Calculated properties

RuAgCu2 (P3m1, no. 156) | PET-OMat-S (machine-learned potential) | bulk modulus K 155 GPa
LaRhIn (P31m), neutral Rh-on-In antisite, 27-atom cell, from the pure elements | r²SCAN | defect formation energy 1.04 eV
Ti4WAl2C3 (R3m), neutral W-on-Ti antisite (site 3 of 4), 40-atom cell | r²SCAN | electronic density of states near the Fermi level (within about 0.4 eV) 0.374 states/eV per atom
BaZnGe (Cmcm) | HSE | electronic density of states near the Fermi level (within about 0.4 eV) 0.194 states/eV per atom
AuSn (001) surface (Pnma, no. 62), film thickness 11.1 Å | GGA-PBEsol (remark: doubtful) | electronic density of states near the Fermi level (within about 0.2 eV) 0.509 states/eV per atom
VSn2 (0001) surface (P6222, no. 180), film thickness 12.1 Å | GGA-PBEsol (remark: doubtful) | mean nearest-neighbour distance 2.797 Å | vertical distance between the film's topmost and bottommost nuclei 10.10 Å | shortest interatomic distance d_min 2.721 Å
VAu6Cu (Pmmm) | GGA-PBEsol | unit-cell edge length a 3.996 Å | lattice constant b 4.017 Å | unit-cell parameter c 8.042 Å
L12 Fe3Ga, W incorporated on the Fe sublattice, 1 of 24 replaced | GAM | electronic density of states near the Fermi level (within about 0.4 eV) 0.672 states/eV per atom | near-EF spin polarization -38.41 % | total magnetic moment per cell 56.18 Bohr magnetons | largest on-site spin moment 2.631 Bohr magnetons
Sr2SnI6 (R-3m), neutral H interstitial, 36-atom cell | r2SCAN+D3(BJ) (remark: doubtful) | largest on-site spin moment 0.475 Bohr magnetons
cotunnite HfO2 (Pnma), (010) surface, 8.2 Å film | HSE | calculated band gap Eg 5.46 eV; vs experiment: bulk HfO2 (amorphous): band gap 5.7 eV (electron energy loss spectroscopy)
HfNbCSn (11-20) surface (P-3m1, no. 164), film thickness 4.9 Å | r²SCAN | mean nearest-neighbour distance 2.330 Å | vertical distance between the film's topmost and bottommost nuclei 3.318 Å | shortest interatomic distance d_min 2.068 Å
KUF6 (R-3, no. 148) | LDA+U | largest on-site spin moment 0.840 Bohr magnetons
Ni4In6BiSb (Amm2, no. 38) | SevenNet-0 (machine-learned potential) | bulk modulus K 78 GPa
RhNi3 (P63/mmc) | v2-sregTM | electronic density of states near the Fermi level (within about 0.2 eV) 1.442 states/eV per atom | near-EF spin polarization -73.45 % | largest on-site spin moment 0.836 Bohr magnetons
ilmenite-type CuVO3 (R-3), Ga substituting for Cu, 1 in 8 | r²SCAN | energy of substitution -1.60 eV
SrCa8Bi6 (10-11) surface (R-3, no. 148), film thickness 14.8 Å | vdW-DF3-opt1 (remark: doubtful: it includes the strain energy of another functional's geometry) | specific surface energy 0.70 J m-2
manganese disulfide (Pm, no. 6), neutral vacant S site (site 2 of 4), Mn-rich limit, 24-atom supercell | rVV10 (remark: doubtful: a label or description may not fit the structure that was computed) | defect formation energy 0.24 eV
SrMoF6 (Fm-3m) | r²SCAN | unit-cell edge length a 8.735 Å | volumetric mass density 2.966 g/cm^3 | mean nearest-neighbour distance 2.014 Å | shortest interatomic distance d_min 1.958 Å
LuAu3 (Pmmn), (100) surface, 9.8 Å film | BEEF-vdW (remark: doubtful) | electronic density of states near the Fermi level (within about 0.2 eV) 0.379 states/eV per atom
MgSn3Zn2O6 (Cm, no. 8), neutral vacant Sn site (site 1 of 3), 24-atom supercell, referenced to the pure elements | r2SCAN+D3(BJ) | defect formation energy 5.21 eV
Mg3Rh3In (R-3m, no. 166), neutral Rh antisite on the Mg site, 28-atom supercell, referenced to the pure elements | r²SCAN | defect formation energy 1.95 eV
ordered Hf0.5Ti0.5NiSi (Pmn21, no. 31), neutral vacant Hf site, 24-atom host supercell | GGA-PBEsol | electronic density of states near the Fermi level (within about 0.4 eV) 0.677 states/eV per atom
zeta-niobium(V) oxide, Zn incorporated on the Nb sublattice, 1 of 8 replaced | r2SCAN-L | total magnetic moment per cell 3 Bohr magnetons | largest on-site spin moment 1.021 Bohr magnetons
La3Pd2Sn4 (C2/m, no. 12) | HSE (remark: doubtful: it includes the strain energy of another functional's geometry) | formation enthalpy -0.99 eV/atom